- amorphous In-Ga-Zn oxide (In:Ga:Zn = 2:1:1), In atom (neighbours O at 2.11, 2.17, 2.17, 2.18 and 2.21 Å; nearest metal Ga at 3.11 Å; 2.64 Å from the defect) at an O vacancy with one H 3.4 Å away (charge 0; as H on metal; the missing O was bonded to 3 In and 1 Zn; the metals nearest to the vacant site are Ga at 1.7 Å, In at 1.8 Å, In at 2.3 Å, Zn at 2.9 Å and In at 3.6 Å): HSE06 on r²SCAN geometries (remark: a learned potential made the glass; this form is never the stable one in HSE06) s-orbital spin population in the atom's PAW sphere 0.005 electrons, p component of the local spin magnetization in the PAW sphere 0.003 electrons, nd↑ − nd↓ in the atom's PAW sphere 0.001 electrons
- a-In-Ga-O (cation ratio In:Ga = 2:1), In atom (bonded to 6 O at 2.08 to 2.39 Å), melt-quench model no. 3, without defects: LAK on r²SCAN geometries (remark: such values missed their lab check, which had only other elements; a learned potential made the glass) indium-115 quadrupolar coupling C_Q -137 MHz
- Y-doped layered hexagonal AlN (8.33% of cation sites, layers held flat), epitaxially strained to the (0001) plane of the wurtzite phase at -2% biaxial strain, single Al44Y4N48 SQS: r²SCAN+rVV10 (remark: not checked against measurements) unit-cell dimension a 3.103 Å, c-axis lattice constant 4.668 Å
- interstitial Cl in amorphous In-Ga-Zn oxide (In:Ga:Zn = 2:2:1), mean over sites: HSE06 (remark: a learned potential made the glass; not checked against measurements; a lower hop is often missed; one hop doesn't show how mobile it is) lowest barrier to a single site-to-site hop of Cl, q = -1 1.41 eV
- NbN (Fm-3m, No. 225), under uniaxial tension along [211], all other stress components relaxed: r²SCAN (remark: in r2SCAN the structure is unstable, or nearly so, even before it's strained) lateral strain ε_lat parallel to [01-1] at 15% axial extension -3.2 %, lateral strain ε_lat parallel to [01-1] at 17.5% axial extension -3.4 %, lateral strain ε_lat parallel to [01-1] at 20% axial extension -3.6 %, lateral strain ε_lat parallel to [01-1] at 22.5% axial extension -3.8 %, lateral strain ε_lat parallel to [01-1] at 25% axial extension -4.2 %, lateral strain ε_lat parallel to [01-1] at 26.2% axial extension -4.3 %
- reaction Si3H8* + F* → SiH3SiH2SiH2* + HF* on Si-terminated IrSi(011) (axes b < a < c) precovered with 5.1 F per nm², A = 1.57 nm²: rev-vdW-DF2 (remark: not checked against measurements; an adsorbed state may be short-lived; it may split as it lands; the surface itself rearranges; the layer rearranges into a higher form than its reference, and a lower one may exist) reaction energy with each species adsorbed separately -1.00 eV
- bond scission of adsorbed SiBr(CH3)2 that gives Si(CH3)2* and Br* on tungsten (110): RPBE//rev-vdW-DF2 (remark: not checked against measurements) reaction energy with each species adsorbed separately -3.06 eV
- reactant complex of the gas-phase ligand exchange Al(CH3)2Cl + Al(N(CH3)2)3 → Al(N(CH3)2)(CH3)2 + Al(N(CH3)2)2Cl, in the singlet electronic state: ωB97X-D3(BJ) S − ΣS(free reactants) at 298 K, 1 bar -204.1 J/(mol K), length of the additional Al–Al bond between the two reactants 2.64 Å, bond order from Mayer analysis of the extra Al···Al contact between the two reacting species 0.17, length of the extra carbon-aluminum bond connecting the two reaction partners 2.13 Å, Mayer bond order of the extra carbon–aluminum bond connecting the two reactant fragments 0.67, net Hirshfeld charge on the first reactant moiety -0.05 e
- clean RuAl(110), ordered monolayer of the phosphonic acid C11H26NO3P (R-PO(OH)2 → RPO3H* + ½ H2, R = 11-aminoundecyl), 3.99 molecules per square nanometre, with 1 in the computational cell: optB88-vdW on rev-vdW-DF2 geometries (remark: not checked against measurements; r2SCAN+rVV10's magnetism here may be an artefact) ΔE_rxn per molecule (vs uncoated surface + gas, negative if favourable) -3.36 eV
- SiO2/Si(001) (model 4), Si atom (bonded to 1 F at 1.57 Å and 3 O at 1.61 to 1.62 Å; bonded to the added F; 3.4 Å into the amorphous SiO2 from the interface) at a Si dangling bond (backed by three O) with added F (charge 0; 2.6 Å into the amorphous SiO2 from the interface) in a stack: r²SCAN ΔSCF on HSE06 geometries (remark: atoms' shifts narrowly missed their lab check; one small model of the interface; the frozen core made Si's shifts 12% too large in test molecules) Si 2p core-level shift relative to the same atom in the defect-free structure 0.95 eV
- ordered Hf0.5Zr0.5O2 (Pc, No. 7), interstitial N atom, N↑ − N↓ equivalent to 1 μB at q = +2 and 0 μB at q = +1, higher-lying local minimum at q = +1: DD-r²SCAN + one-dimensional multiphonon theory with HSE06 coupling (remark: the host also self-traps holes; from an extrapolated curve; such values missed their lab check badly, and real capture can be far faster) direct MPE hole capture cross section at 300 K (initial charge +1) 2.9e-16 cm²
- amorphous phase of La2Hf2O7, reaction La-O + NH3 → La-NH2 + H-O of one molecule with one La-O bond, a single bond of length 2.43 Å selected for low TS energy, target La bound to 5 O, departing O bound to 1 Hf plus 2 La at 118° and 129° from the bond: PBE0-D3(BJ) on r²SCAN+rVV10 geometries (remark: not checked against measurements; a learned potential made the glass; other bonds change too; the search is unsure in glasses with a metal) insertion energy of the intact molecule from the gas phase to a site beside the bond in the empty glass -0.16 eV
- parallel-aligned van der Waals bilayer of WSi2N4 with an AbBcBbA bottom layer and a BcCaCcB top layer, out-of-plane pressure of 1 GPa, stacking labeled bottom to top, anions in uppercase: HSE06 on r²SCAN+rVV10 geometries (remark: not checked against measurements) valence band edge Ev at the zone centre relative to the vacuum above the top surface -5.365 eV, proportion of the valence-band-edge state localised in layer 1 from the bottom 94 %, proportion of the valence-band-edge state localised in layer 2 from the bottom 6 %, vacuum-aligned CBM at K (top-side vacuum reference) -2.816 eV, projected weight of the lowest-energy conduction band state on layer 1 from the bottom 0.00 %, projected weight of the lowest-energy conduction band state on layer 2 from the bottom 100 %
- aqueous cleavage of the Si-O bond of Si(CH3)2-O in the ring Si(CH3)2O(SiH2O) (a cluster model of a low-k organosilicate) by acid hydrolysis with H3O⁺, plus 3 explicit H2O, etchant conc. 1 M, proceeding associatively: B3LYP-D4/C-PCM (remark: this method missed its lab check; probably too high, as the hydronium must stay beside the bond) ΔG(lower → upper point) at T = 25 °C using the barrier-determining pair from ωB97M-V 47.7 kJ/mol
- rhombohedral perovskite LaAlO3, N on the O site, charge +3, C1 symmetry, atom: the defect's N, with 2 O, 1 Al and 2 La as neighbours: r²SCAN ωE (stiffest axis, all other atoms clamped) 732 cm⁻¹, second-highest vibrational wavenumber from the single-atom partial Hessian (all other atoms frozen) 637 cm⁻¹, single-atom vibrational frequency in the softest direction with all other atoms frozen 536 cm⁻¹
- amorphous HfO2/amorphous Al2O3 heterostructure, O atom (bonded to 3 Hf at 2.04 to 2.16 Å; 5.1 Å from the defect's centre; 5.8 Å into the amorphous HfO2 from the other interface) at an O vacancy (charge -2; spin moment 2 μB; 5.1 Å into the amorphous HfO2 from the interface) in a stack: PBEsol ΔSCF on HSE06 geometries (remark: atoms' shifts narrowly missed their lab check; one small model of the interface; includes a wider rearrangement of the stack) ΔE_init(O 1s) relative to the mean binding energy inside defect-free a-HfO2 -0.61 eV, final-state term in ΔEB(O 1s), taking the interior mean of the defect-free amorphous HfO2 as zero -0.04 eV
- rock salt-type GaN:Sr,Sn (4.17% Sr, 4.17% Sn, relative to all cations), stress-free, Ga44Sr2Sn2N48 SQS supercell, one configuration: r²SCAN+rVV10 effective coordination number of N 5.6, mean bond length around N 2.117 Å
- 4H-SiC (P63mc), Mg on Si's site next to Si on C's site, 4H polytype, charge +3, spin 1/2, on the quasi-cubic site of C and the quasi-cubic site of Si, about Cs symmetry, nucleus: C with 4 Si at 1.91 to 1.93 Å and 1 Mg at 2.52 Å, 1.91 Å from the atom with the most spin, mean of 2 alike: r²SCAN on HSE06 geometries spin density integrated over the atom's Voronoi cell 0.033 electrons
- a-In-Ga-O (cation ratio In:Ga = 3:1), O atom (bonded to 3 In at 2.02 to 2.10 Å), melt-quench model no. 6, without defects: LAK on r²SCAN geometries (remark: such values missed their lab check; a learned potential made the glass) C_Q (e²qQ/h) of ¹⁷O 6.24 MHz
- clean (111) surface of iridium, C atom (in C4H12N2Ti; bonded to 3 H and N; one of 4 alike) of the adsorbed product of the step Ti(NMe2)3* → Ti(NMe2)2* + NMe2* (earlier: Ti(NMe2)4 dissociates at its bond to NMe2), surface concentration Γ = 0.98 nm⁻²: RPBE ΔSCF on r²SCAN+rVV10 geometries (remark: not checked against measurements; the product may have lower forms) core-level C 1s binding-energy shift (relative to C bonded to 3 H and N in gaseous Ti(NMe2)4, a mean over 8 such atoms, after adding the adsorbate-free surface's work function) -0.11 eV
- Cu (Fm-3m, No. 225), brittle cleavage along a (111) sheet of In solutes occupying Cu lattice sites, indium sheet concentration 18.09/nm², equivalent to 1 in each primitive planar cell, neutral supercell, split at an interlayer distance of 2.06 Å: PBEsol on rescaled r²SCAN geometries (remark: not checked against measurements) relaxed cleavage energy (sum over both faces) 1.383 J/m^2
- fluorine incorporated in place of oxygen in an amorphous Ga-Zn-O network (Ga-to-Zn ratio of 1 to 1), EF = EC, with ½F2 and ½O2 as reference states: HSE06 (remark: a learned potential made the glass; not checked against measurements; some of its traps are shallow in r2SCAN, and may ionise in a larger cell) site-to-site standard deviation of the formation energy in charge state -1 0.36 eV
- GaAs, Si–vacancy complex (Si_As–Vac_Ga), total spin moment of 0 μB in the -2 charge state and 1 μB in the -3 charge state: r²SCAN (remark: the pair isn't bound at some charges; this method missed its lab check) (2-/3-) CTL above the VBM 0.92 eV, (2-/3-) CTL below the CBM 0.04 eV
- GaN, Ge–Li complex (Ge_Ga–Li_Ga), charge 0, spin 1/2, about Cs symmetry, nucleus: Ge with 4 N at 1.83 to 1.89 Å, part of the defect, 5.12 Å from the atom with the most spin: DD-PBE0 on HSE06 geometries (remark: the isotropic part lacks core polarization) isotropic ⁷³Ge hyperfine constant 0.05 MHz, ⁷³Ge anisotropic hf coupling A_aniso (A∥ = A_iso + 2A_aniso) -0.08 MHz
- bare monoclinic ZrO2(-111), ligand transfer O* + COCl2 → O-COCl* + Cl*, which hands Cl to a top Zr atom (originally bonded to 6 O), 1.33 nm² cell: r²SCAN+rVV10 ΔE_ZPE for the barrier measured from the adsorbed state -0.02 eV, zero-point contribution to the energy of the transition state above the separated reactants 0.02 eV, change in zero-point energy on adsorption, before reaction 0.03 eV, reaction ZPE change, ΔZPE_rxn (product minus separated reactants) 0.08 eV
- SiO2/Si0.75Ge0.25(001) interface with the Si0.75Ge0.25 strained to Si, Si dangling bond (backed by two Si and one Ge, a model of the Pb1 centre) near the interface, 1.0 Å into the Si0.75Ge0.25 from interface 1, total charge 0, reaction: Si-H + NH3 → Si-NH2 + H2: r²SCAN (remark: one path at one site in one model; the bonds that change differ from those named; an end point may not be fully relaxed; not checked against measurements) forward barrier height 1.89 eV, reverse barrier 1.72 eV, ΔE_rxn 0.16 eV
- breaking of the Ge-Si bond in a cluster model of SiGe, GeH2(OH)-SiH3, by HF with H3O⁺ participation in the aqueous phase, microsolvated by 3 additional H2O, c(preassociated etchant) = 1 mol/L, competing associative path, not the lowest path found: ωB97M-V/SMD//B3LYP-D4 (remark: this method missed its lab check; ωB97M-V's barriers for Ge and SiGe are far above those from measured etch rates) ΔG‡ at 25 °C (maximum rise in G from the reactants or any prior minimum) 173.4 kJ/mol
- a-In-Ga-O (cation ratio In:Ga = 1:1), O atom (bonded to 1 In and 2 Ga; 3.63 Å from the defect) at an O vacancy (charge 0; the missing O was bonded to 1 In and 2 Ga; nearest metals Ga at 1.4 Å, In at 1.9 Å, Ga at 2.2 Å, In at 3.6 Å and Ga at 3.7 Å): LAK on r²SCAN geometries (remark: such values missed their lab check; a learned potential made the glass) C_Q (e²qQ/h) of ¹⁷O 4.22 MHz
- bare Ni(111), N atom (in C6H18N3Ti; bonded to 2 C and Ti, and to Ni of the surface) of the adsorbed product of the step Ti(NMe2)4 → Ti(NMe2)3* + NMe2*, coverage 1.20 per nm²: RPBE ΔSCF on r²SCAN+rVV10 geometries (remark: its lab check passed, but had no case like this; the product may have lower forms) N 1s binding energy (referenced to the Fermi level, calibrated to one measured line) 398.34 eV
- SiHMe3 adsorbed on Ge(100)-(2×1), with one OH and one H on each dimer, and every OH on the same side of the row, coverage 0.78 per nm², intact: rev-vdW-DF2//r²SCAN+rVV10 (remark: not checked against measurements; at best metastable, as a reacted form is lower in r2SCAN+rVV10) binding energy to the surface (negative if bound) -0.36 eV
- a-In-Zn-O (cation ratio In:Zn = 5:1), In atom (neighbours O at 2.01, 2.07, 2.08 and 2.13 Å; nearest metal In at 3.42 Å; 2.41 Å from the defect) at an O vacancy (charge +2; the missing O was bonded to 4 In; nearest metals In at 2.4 Å, In at 2.4 Å, In at 2.6 Å, In at 2.7 Å and In at 3.6 Å): r²SCAN (remark: not checked against measurements; a learned potential made the glass; without the cell's charged background, about 0.2 eV higher per unit of positive charge; with the core hole its sign may differ) initial-state contribution to the In 1s binding energy shift from the average over In atoms in the defect-free film 0.46 eV, In 1s binding energy shift without final-state effects, relative to the same atom in the absence of the defect 0.52 eV
- 5-atom Re nanocluster on adsorbate-free beta-Mo2N(001): PBEsol (remark: the same calculation in r2SCAN+rVV10 missed its lab check; reactions weren't searched for, so a lower one may exist) energy of the surface-bond-breaking configuration relative to the lowest-energy intact configuration -1.98 eV